Computed values

cadmium(II) telluride, F-vacancy pair (F(Te)–V(Cd)), charge +1, Cs symmetry, local vibrational mode: the 2nd highest of 2 found about its light atoms / HSE06 at r2SCAN's lattice (remark: the structure may be metastable in r2SCAN) / harmonic wavenumber (64-site cell, one k-point) 203 cm-1
wurtzite GaN with Li on 12.5% of the cation sites and Ti on 25% of the cation sites, stress-free, one quasi-random Ga30Ti12Li6N48 cell, lowest unconstrained path found for polarization reversal in 48 formula units / r2SCAN+rVV10 (remark: not checked against measurements) / switching barrier 65.1 meV per formula unit
perovskite BaZrO₃ containing 1 Ba vacancy and 2 interstitial H per 8 formula units, lowest-energy configuration found, zero stress, space group Pmm2 / r2SCAN+rVV10 (remark: not checked against measurements) / effective coordination number of Zr 5.9 / largest displacement of Zr from its ideal site 0.10 Å / largest displacement of O from its ideal site 0.42 Å / mean bond length of H 0.969 Å / shortest bond of H 0.969 Å / effective coordination number of H 1
lone gallium atom on a free-standing one-layer h-BN membrane with a 21.8° pentagon/heptagon tilt grain boundary of the N-N bonded type, where the adatom comes to rest after approaching the upper face / r2SCAN+rVV10 (remark: this method missed its lab check) / height above the sheet's mid-plane 1.84 Å
zircon (ZrSiO₄), P replacing Si (P(Si)), charge -2, spin 1/2, about C1 symmetry, nucleus: O with 1 Si at 1.66 Å and 2 Zr at 2.08 to 2.31 Å, 2.87 Å from the atom with the most spin / DD-PBE0 on HSE06 geometries (remark: this charge is never the stable one; the sign means little, as η is near 1) / quadrupole coupling eQVzz/h of ¹⁷O 3.10 MHz
short-circuited Zr(0001)/wurtzite ZnO(0001)/Zr(0001) capacitor, 8 cation planes, hcp Zr clamped to the film's in-plane lattice parameter, single-domain film / spin-polarized r2SCAN+rVV10 on geometries relaxed without spin (remark: the same calculation in r2SCAN+rVV10 missed its lab check; an interface reacted; sensitive to the k-mesh; a band edge is near the Fermi level in r2SCAN+rVV10, so carriers may spill into the film; includes any change in the interface's bonding) / change in the electron barrier on polarization switching (pointing away from the electrode minus toward it) 0.10 eV
single interstitial Rh atom in a-TiSi₂O₆, charge state +1, averaged over cells / r2SCAN+rVV10 on r2SCAN geometries (remark: not checked against measurements; a learned potential made the glass) / barrier to migrate 10 Å from its lowest site 1.25 eV
hexagonal niobium(III) nitride (P6̄m2), one added atom of platinum, kick-out configuration on an N site / r2SCAN / Bader charge of Pt -0.91 e / magnetic moment of Pt 0 μB / relaxation volume 27.0 Å³ / shortest Pt-N distance 2.04 Å / shortest Pt-Nb distance 2.42 Å